r2SCAN meta-GGA predicts that PtSe [P42/m] has an electron effective mass m* of 0.48 m₀. r2SCAN meta-GGA gives Ba$_3$GeO$_5$ [#130] an electron effective mass m* of 0.46 m₀. r2SCAN+rVV10 predicts that Pr5C2Br9 [P21/c] has an electron effective mass m* of 3.90 m₀. r2SCAN+rVV10 gives BaAgBr$_3$ [#12] an electron effective mass m* of 0.37 m₀.